First-principles data

crystal	symmetry	method	hole eff. mass (directional harmonic avg.) [mₑ]	median photon energy of the optical transitions [eV]
Zr3Pd3GeSi2	Imm2	r2SCAN	0.514	3.180